{"compound": "rhombohedral HgP", "space_group": "R-3m, No. 166", "method": "r2SCANh", "magnetic moment [μB per atom]": 0.00}